Calculated properties

crystal, system, theory, remark, result
amorphous Ta₂O₅ surface bearing 4.7 OH groups per nm², "reaction O-H* + Ru(tmm)(CO)3 → O-Ru(CO)3(tmm·H)* (Ru(tmm)(CO)3 = tricarbonyl(trimethylenemethane)ruthenium) at a full inhibitor layer of acetic acid (bound by AcOH + OH* → C2H3O2* + H2O; 3.9 per nm²), less one molecule per cell,, 1.27 nm² surface unit cell, gas-phase pressure of 10 Pa", transition-state theory on HSE06-D3(BJ)//r2SCAN+rVV10, "not checked against measurements; one patch of a glass that a learned potential made; the product can fall back, so it assumes a further step that takes 1 s; the slab has a lower form; with estimated vibrations", "log10 of the net rate per site in s⁻¹, ignoring competing reactions (150 °C) -6.1; log10 of the net rate per site in s⁻¹, ignoring competing reactions (250 °C) -7.3; log10 of the net rate per site in s⁻¹, ignoring competing reactions (350 °C) -8.4"
the reaction Ti(N(CH3)2)* → Ti(CH3NCH2)* + H* on Si/Ti-terminated C54-TiSi2(131) (axes a < b < c), -, harmonic transition-state theory on optB88-vdW//rev-vdW-DF2, "the same calculation in rev-vdW-DF2 missed its lab check on barriers; the barrier may be too low, as DFT didn't follow the whole path", "log10 of the forward rate constant in s⁻¹ (200 °C) 7.1; log10 of the forward rate constant in s⁻¹ (300 °C) 8.0; log10 of the forward rate constant in s⁻¹ (400 °C) 8.7; log10 of the backward rate constant in s⁻¹ (300 °C, per site at unit coverages) 9.6"
Ca/Nb co-substituted wurtzite GaN with cation-site fractions of 4.17% Ca and 2.08% Nb, "fully relaxed, one Ga₄₅Ca₂NbN₄₈ SQS, uniform switching through the layered hexagonal (P6_3/mmc) structure", r2SCAN, not checked against measurements, "switching barrier 431.2 meV per formula unit; energy of the reversed state relative to the start, with the dopants left in place 0.7 meV per formula unit; spontaneous polarization (half the charge switched along c) 130.3 μC/cm²"
HfO₂ (polar orthorhombic Pca2₁) doped with La on 6.25% of the cation sublattice and charge-balanced by vacancies on 1.56% of O sites, "(111) thin film under -1% biaxial strain, one quasirandom Hf₃₀La₂O₆₃ supercell", r2SCAN, not checked against measurements, mean static permittivity (at fixed strain) 22.2; static permittivity normal to the film (at fixed strain) 23.6; mean optical permittivity 4.69; static permittivity along the long axis a (at fixed strain) 20.4; static permittivity along b (at fixed strain) 23.3; static permittivity along the polar axis c (at fixed strain) 23.0